Calculated properties

| Crystal | Symmetry | System | Method | Remark | Result |
|---|---|---|---|---|---|
| orthorhombic CuZn3Ga | Cmcm, No. 63 | - | LDA | - | DOS near E_F (about ±0.2 eV) 0.190 states/eV per atom |
| monoclinic SnGePb3Si3 | Cm, No. 8 | - | r²SCAN | - | mass density 6.323 g/cm3; average distance from each atom to its closest neighbor 2.561 Å; a-axis lattice constant 8.779 Å; unit-cell edge length b 8.669 Å; lattice parameter c 6.193 Å; cell angle beta (conventional cell) 90.52 ° |
| monoclinic Cu2In2Sb | C2/m, No. 12 | nickel at the copper position (Ni_Cu), on 1 of 12 sublattice sites | PBEsol | - | substitution energy E_sub -0.39 eV |
| tetragonal K3RbCl8F4 | I4/mmm, No. 139 | - | r²SCAN | - | ΔE_mix vs. P4/mmm RbCl2F and P4/mmm KCl2F 1.244 meV/atom |
| (001) cubic PtSbTe surface | P213, No. 198 | t_film = 13.1 Å | PBEsol | - | DOS near E_F (about ±0.2 eV) 0.355 states/eV per atom |
| (001) tetragonal FeAlGe surface | P4/nmm, No. 129 | t_film = 5.5 Å | AM05 | - | DOS near E_F (about ±0.2 eV) 0.844 states/eV per atom |
| lithium niobate-type zinc metagermanate | - | copper at the zinc position (Cu_Zn), on 1 of 8 sublattice sites | HSE06 | doubtful | theoretical largest eigenvalue gap in the neighborhood of the Fermi level 3.173 eV |
| rhombohedral PdAu8Zn6 | R-3, No. 148 | - | HSE06 | - | theoretical band gap E_g 0.00 eV |
| triclinic In5Ga3Te2Se6 | P1, No. 1 | cadmium at the indium position (Cd_In) (site 1 of 5), on 1 of 10 sublattice sites | optPBE-vdW | doubtful: it includes the strain energy of another functional's geometry | substitution energy E_sub 0.62 eV |
| ZrPdAs | P63/mmc | Y substituting for Zr (site 1 of 2), 1 in 16 | HSE06 | - | theoretical energy gap between occupied and unoccupied states 0.000 eV |
| (10-10) hexagonal Y3NiCu2Al3 surface | P-62m, No. 189 | t_film = 12.0 Å | HSEsol | - | vacuum work function 2.95 eV |
| tetragonal Hf8Ti4OsRu3 | I4/mmm, No. 139 | - | SevenNet-l3i5 (machine-learned potential) | - | cell volume per atom 18.3 Å^3/atom |
| Mg2La2Sb2N | I4/mmm | (001) surface, 8.0 Å film | HSE06 | - | DOS near E_F (about ±0.2 eV) 0.294 states/eV per atom |
| (10-11) ilmenite-type zinc metastannate surface | - | t_film = 8.7 Å | vdW-DF-C09 | - | valence band maximum below the vacuum level 6.71 eV |
| Ba3La6CoCu2 | P-31m | - | PBEsol | - | DOS near E_F (about ±0.4 eV) 1.541 states/eV per atom; maximum zone-centre phonon frequency ω_max of the modelled cell 145.6 1/cm |
| (10-11) rhombohedral Au2AgSn4 surface | R-3m, No. 166 | t_film = 3.9 Å | r²SCAN | - | surface energy per unit area 0.42 J m⁻² |
| hexagonal Co5Ni | P-62m, No. 189 | - | MEAM (force field) | - | cell volume per atom 11.0 Å^3/atom |
| Fe8Co2Si | C2/m | - | r²SCAN | - | DOS near E_F (about ±0.4 eV) 0.518 states/eV per atom; spin polarization near the Fermi level -35.27 %; maximum site-projected spin moment 2.693 μB |
| monoclinic Zr4Nb2Fe3Zn3 | C2/m, No. 12 | - | r²SCAN | - | formation enthalpy -0.11 eV atom⁻¹ |
| (110) tetragonal ScZrZn2 surface | P4/mmm, No. 123 | t_film = 6.9 Å | HSEsol+SOC | - | theoretical band gap E_g 0.00 eV |
| monoclinic HfSnS4 | C2/c, No. 15 | - | HSE06+D3 | - | theoretical band gap E_g 1.72 eV |
| (100) tetragonal Pt5Ag4 surface | I4/mmm, No. 139 | t_film = 8.5 Å | HISS | doubtful | vacuum work function 4.81 eV |
| TiRh2 | - | (010)-oriented film, approximately 8 Å thick, with Ir on the outermost Rh sites | HISS | - | theoretical band gap E_g 0.00 eV |
| hexagonal LiBaP | P63/mmc, No. 194 | neutral phosphorus vacancy (V_P), periodic cell with 24 atoms | r²SCAN | - | average outward displacement of the defect's nearest neighbors 0.190 Å; maximum change in position of a host atom 0.190 Å |
| B2 CaPd | - | - | HISS | - | DOS near E_F (about ±0.2 eV) 0.297 states/eV per atom |
| HfNi2Si2 | I4/mmm | Pb substituting for Ni, 25% Pb | PBEsol | - | DOS near E_F (about ±0.4 eV) 0.362 states/eV per atom |
| rhombohedral Cu4C4N4SeS3 | R3m, No. 160 | - | r²SCAN | - | CBM effective mass 2.18 m₀ |
| CdTe | Pbca | (010) surface, 18.4 Å film | rVV10 | doubtful: it includes the strain energy of another functional's geometry | surface energy per unit area 0.26 J m⁻² |
| monoclinic tripotassium hydrogen diselenate | C2/m, No. 12 | - | HSE06 | - | average bond length from K to its 9 closest atoms 2.974 Å |
| (001) tetragonal PtCu2 surface | I41/amd, No. 141 | t_film = 16.7 Å | HSE06 | doubtful: it includes the strain energy of another functional's geometry | surface energy per unit area 1.71 J m⁻² |
| tetragonal Ta8W | I4/mmm, No. 139 | neutral tungsten antisite on the tantalum site (W_Ta) (14-fold site), W-rich limit, 27-atom supercell | optPBE-vdW | doubtful: it includes the strain energy of another functional's geometry | formation enthalpy -0.15 eV |
| (100) tetragonal VFePtPd surface | I-4m2, No. 119 | t_film = 3.8 Å | r2SCAN+rVV10 | - | DOS near E_F (about ±0.2 eV) 0.824 states/eV per atom; spin polarization near the Fermi level -3.38 %; maximum site-projected spin moment 3.330 μB |